{"formula": "diamond cubic Si", "sg": "#227", "case": "substitutional W atom (WSi), charge 0, spin 1, about Td symmetry, nucleus: Si with 3 Si at 2.36 Å and 1 W at 2.45 Å, 2.45 Å from the atom with the most spin, mean of 4 alike", "xc": "PBEsol on HSE06 geometries", "remark": "the isotropic part lacks core polarization", "isotropic ²⁹Si hyperfine parameter A_iso [MHz]": 23.6, "²⁹Si anisotropic hyperfine parameter b (with A∥ = a + 2b) [MHz]": 0.58}